Relaxed structures from a DFT study of S on P's site next to interstitial H in GaP (F-43m)

They can include metastable forms, forms that only their symmetry keeps from distorting, and reference structures, such as a clean host or a free molecule. Many lattices were held, and may come from another functional. Learned potentials proposed many of the starting structures, and made any amorphous part.

A supercell with the defect (32 Ga, 1 H, 31 P and 1 S atoms), relaxed in r2SCAN:
65
Lattice="0 0 10.9039 0 10.9039 0 -10.9039 0 0" pbc="T T T"
Ga -10.888 5.475 0.008
Ga -5.465 5.47 0.01
Ga -10.892 10.893 0.006
Ga -5.463 10.897 0.003
P -4.134 1.323 1.443
P -9.551 1.375 1.364
P -6.815 4.087 1.364
S -1.351 4.103 1.375
P -9.541 6.814 1.38
P -4.08 6.812 1.365
P -6.839 9.521 1.361
P -1.365 9.539 1.361
Ga -8.182 -0.001 2.725
Ga -10.885 2.74 2.743
Ga -5.465 2.736 2.746
Ga -8.168 5.453 2.728
Ga -2.718 5.475 2.742
Ga -5.455 8.181 2.727
Ga 0.001 8.19 2.727
Ga -2.718 10.894 2.737
P -6.824 1.362 4.092
P -1.359 1.376 4.078
P -9.536 4.101 4.093
P -4.075 4.092 4.083
P -6.811 6.816 4.092
P -1.347 6.814 4.089
P -9.539 9.543 4.091
P -4.089 9.535 4.09
Ga -5.451 0.002 5.446
Ga -0.001 -0.001 5.449
Ga -8.185 2.72 5.447
Ga -2.727 2.722 5.447
Ga -2.731 8.168 5.44
Ga -5.455 5.45 5.451
Ga -10.902 5.453 5.461
Ga -8.175 8.182 5.455
P -9.539 1.362 6.81
P -4.086 1.363 6.794
P -6.83 4.084 6.8
P -1.362 4.087 6.814
P -9.538 6.816 6.818
P -4.09 6.813 6.806
P -6.812 9.542 6.818
P -1.366 9.521 6.791
Ga -8.184 0.001 8.181
Ga -10.885 2.737 8.167
Ga -5.454 2.732 8.175
Ga -8.179 5.45 8.175
Ga -2.715 5.47 8.165
Ga -5.452 8.169 8.177
Ga 0 8.18 8.174
Ga -2.723 10.897 8.167
H -4.107 1.321 9.524
P -1.284 1.323 9.497
P -6.834 1.362 9.543
P -4.12 4.172 9.509
P -6.824 6.813 9.539
P -9.54 9.531 9.541
P -4.093 9.522 9.537
P -9.546 4.092 9.555
P -1.361 6.812 9.55
Ga -3.179 2.27 10.451
Ga -8.182 2.722 10.901
Ga -8.19 8.167 10.9
Ga -2.734 8.179 10.896

A supercell with the defect (32 Ga, 1 H, 31 P and 1 S atoms), relaxed in HSE06:
65
Lattice="0 0 10.9039 0 10.9039 0 -10.9039 0 0" pbc="T T T"
Ga -10.89 5.472 0.01
Ga -5.464 5.468 0.011
Ga -10.893 10.893 0.007
Ga -5.46 10.898 0.003
P -4.133 1.324 1.441
P -9.552 1.376 1.365
P -6.816 4.087 1.364
S -1.351 4.103 1.375
P -9.541 6.814 1.379
P -4.079 6.812 1.365
P -6.838 9.523 1.36
P -1.365 9.539 1.361
Ga -8.182 -0.001 2.725
Ga -10.888 2.741 2.741
Ga -5.465 2.735 2.745
Ga -8.168 5.453 2.729
Ga -2.716 5.472 2.74
Ga -10.902 8.189 2.728
Ga -5.455 8.181 2.727
Ga -2.718 10.894 2.737
P -6.824 1.362 4.092
P -1.359 1.376 4.078
P -9.538 4.101 4.092
P -4.074 4.091 4.081
P -6.811 6.816 4.091
P -1.347 6.814 4.088
P -9.539 9.543 4.091
P -4.089 9.536 4.089
Ga -5.45 0.002 5.447
Ga 0 -0.001 5.45
Ga -8.185 2.721 5.447
Ga -2.727 2.721 5.448
Ga -2.731 8.169 5.441
Ga -5.454 5.449 5.451
Ga -10.901 5.453 5.461
Ga -8.174 8.181 5.455
P -9.539 1.363 6.81
P -4.086 1.363 6.796
P -6.83 4.084 6.8
P -1.362 4.087 6.813
P -9.539 6.816 6.818
P -4.09 6.814 6.806
P -6.812 9.542 6.818
P -1.366 9.523 6.792
Ga -8.183 0.001 8.181
Ga -10.886 2.737 8.167
Ga -5.453 2.731 8.177
Ga -8.178 5.45 8.176
Ga -2.715 5.468 8.165
Ga -5.451 8.169 8.178
Ga 0 8.18 8.175
Ga -2.723 10.899 8.169
H -4.112 1.318 9.519
P -1.285 1.324 9.497
P -6.833 1.363 9.544
P -4.121 4.171 9.508
P -6.823 6.814 9.54
P -9.54 9.533 9.541
P -4.092 9.524 9.537
P -9.548 4.092 9.555
P -1.361 6.811 9.551
Ga -3.179 2.271 10.45
Ga -8.181 2.721 10.902
Ga -8.188 8.168 10.9
Ga -2.733 8.179 10.897

A supercell with the defect (32 Ga, 1 H, 31 P and 1 S atoms), relaxed in PBEsol:
65
Lattice="0 0 10.9039 0 10.9039 0 -10.9039 0 0" pbc="T T T"
Ga -10.893 5.473 0.011
Ga -5.466 5.471 0.011
Ga -10.892 10.893 0.007
Ga -5.461 10.898 0.005
P -4.135 1.323 1.443
P -9.552 1.376 1.365
P -6.815 4.087 1.365
S -1.364 4.091 1.362
P -9.542 6.813 1.38
P -4.082 6.814 1.365
P -6.84 9.521 1.36
P -1.365 9.538 1.361
Ga -8.183 -0.001 2.726
Ga -10.889 2.744 2.739
Ga -5.465 2.737 2.749
Ga -8.168 5.453 2.729
Ga -2.715 5.473 2.737
Ga -10.903 8.19 2.727
Ga -5.456 8.182 2.728
Ga -2.718 10.894 2.738
P -6.824 1.362 4.093
P -1.359 1.377 4.078
P -9.537 4.102 4.093
P -4.073 4.092 4.083
P -6.811 6.816 4.092
P -1.346 6.813 4.088
P -9.538 9.543 4.092
P -4.089 9.536 4.09
Ga -5.449 0.003 5.448
Ga 0 -0.001 5.449
Ga -8.186 2.72 5.447
Ga -2.727 2.721 5.448
Ga -5.456 5.448 5.45
Ga -2.731 8.167 5.438
Ga -10.901 5.454 5.461
Ga -8.174 8.182 5.455
P -9.538 1.362 6.811
P -4.084 1.362 6.799
P -6.828 4.081 6.802
P -1.362 4.087 6.814
P -9.538 6.816 6.819
P -4.092 6.814 6.804
P -6.811 9.542 6.818
P -1.366 9.521 6.789
Ga -8.182 0.002 8.182
Ga -10.883 2.738 8.166
Ga -5.449 2.731 8.18
Ga -8.179 5.449 8.174
Ga -2.715 5.472 8.163
Ga -10.902 8.181 8.173
Ga -5.452 8.169 8.178
Ga -2.721 10.898 8.168
H -4.113 1.307 9.517
P -1.283 1.323 9.495
P -6.83 1.362 9.546
P -4.118 4.175 9.511
P -6.824 6.813 9.538
P -1.361 6.814 9.548
P -9.539 9.534 9.541
P -4.093 9.527 9.536
P -9.546 4.093 9.556
Ga -3.173 2.276 10.457
Ga -8.181 2.721 10.902
Ga -8.191 8.166 10.9
Ga -2.735 8.181 10.895

A supercell with the defect (32 Ga, 1 H, 31 P and 1 S atoms), relaxed in RPBE:
65
Lattice="0 0 10.9039 0 10.9039 0 -10.9039 0 0" pbc="T T T"
Ga -10.898 5.467 0.007
Ga -5.469 5.473 0.011
Ga -10.889 10.891 0.009
Ga -5.457 10.902 0.006
S -1.383 4.073 1.343
P -9.55 1.375 1.366
P -6.815 4.086 1.365
P -9.546 6.807 1.379
P -4.085 6.815 1.364
P -6.839 9.521 1.359
P -1.365 9.538 1.361
P -4.13 1.327 1.451
Ga -10.895 2.741 2.734
Ga -8.169 5.453 2.728
Ga -2.72 5.469 2.731
Ga -5.457 8.183 2.728
Ga 0.001 8.188 2.727
Ga -8.181 10.902 2.726
Ga -2.715 10.893 2.74
Ga -5.466 2.738 2.752
P -6.824 1.361 4.094
P -1.357 1.376 4.081
P -9.542 4.101 4.087
P -4.074 4.093 4.085
P -6.811 6.816 4.092
P -1.348 6.808 4.083
P -9.538 9.542 4.092
P -4.089 9.535 4.091
Ga -5.449 0.003 5.449
Ga -8.188 2.721 5.445
Ga -2.727 2.722 5.448
Ga -2.73 8.166 5.436
Ga -5.456 5.449 5.451
Ga -10.902 5.453 5.46
Ga -8.175 8.182 5.455
Ga 0.001 10.902 5.45
P -9.538 1.362 6.811
P -4.083 1.363 6.798
P -6.828 4.081 6.801
P -1.361 4.087 6.815
P -9.538 6.815 6.818
P -4.092 6.815 6.804
P -6.811 9.542 6.818
P -1.367 9.521 6.79
Ga -8.181 0.002 8.182
Ga -10.881 2.74 8.166
Ga -5.447 2.732 8.182
Ga -8.179 5.449 8.173
Ga -2.714 5.474 8.161
Ga -10.903 8.182 8.173
Ga -5.451 8.171 8.178
Ga -2.72 10.902 8.172
H -4.106 1.319 9.524
P -1.276 1.326 9.5
P -6.831 1.362 9.546
P -4.117 4.181 9.512
P -6.825 6.815 9.537
P -1.361 6.814 9.548
P -9.537 9.531 9.54
P -4.092 9.526 9.537
P -9.544 4.093 9.556
Ga -3.163 2.286 10.467
Ga -8.181 2.721 10.902
Ga -8.192 8.164 10.901
Ga -2.735 8.18 10.895
